Simulation summary

PBE0-D3(BJ) gives gaseous YCp2(tBu) a permanent electric dipole moment of 1.82 D, an energy of the highest-lying occupied molecular orbital of -5.19 eV, a calculated HOMO-LUMO energy gap of 3.99 eV, a ZPE of 751.7 kJ mol⁻¹, a standard molar entropy S°_m(298 K) of 532 J/(mol K) and a harmonic IR peak position of the most intense band of 2939 cm^-1.

HSE06-D3//r2SCAN+rVV10 predicts that adsorbed MoO$_{2}$Cl$_{2}$ on a bare monoclinic ZrO$_{2}$ ($\bar{1}$11) surface (coverage 0.75 per nm², reacted: split into MoO2Cl (on O and Zr) and Cl (on Zr), 1 Mo-Cl bond opened) (remark: not checked against measurements; other products may be lower) has an E$_{ads}$ for reactive adsorption from the gas phase (negative if exothermic) of -3.24 eV.

transition-state theory on rev-vdW-DF2//r2SCAN+rVV10 gives the reaction Ru(chd)(CO)3 → Ru(chd)(CO)2* + CO (Ru(chd)(CO)3 = tricarbonyl(1,3-cyclohexadiene)ruthenium) at a full inhibitor layer of acetic acid (bound by AcOH + OH* → C2H3O2* + H2O; 0.7 per nm²) on methylated amorphous SiO2 (a model of SiOCH), with 2.8 Si-CH3 and 1.4 OH per nm² (1.45 nm² cell, gas at 10 Pa) (remark: not checked against measurements; an unconfirmed saddle; one patch of a glass that a learned potential made; the slab may have a lower form; with estimated vibrations) a lg(r$_{net}$ / s⁻¹) per site, competing pathways excluded, T = 150 °C of -13.4, a lg(r$_{net}$ / s⁻¹) per site, competing pathways excluded, T = 250 °C of -10.9 and a lg(r$_{net}$ / s⁻¹) per site, competing pathways excluded, T = 350 °C of -9.2.

r2SCAN+rVV10 predicts that the reaction Ti-O + H2 → Ti-H + H-O of one molecule with one Ti-O bond in glassy TiO$_{2}$ (at one 1.87 Å bond picked for a low transition state, with the attacked Ti bonded to 5 O, and the leaving O to 3 Ti at angles of 101° and 124° to the bond, in the product) (remark: a learned potential made the glass; other bonds change too; reducing the cations instead may be far more favourable; the attacked bond doesn't fully break) has an interatomic distance from the attacked Ti center to the leaving-group O of 2.09 Å, a Ti–H attack distance (target atom to the attacking atom of the molecule) of 1.93 Å, an internuclear distance r between the attacking and transferred H atoms of the molecule of 2.12 Å and an internuclear distance r from the migrating H to the leaving-group O of 1.00 Å.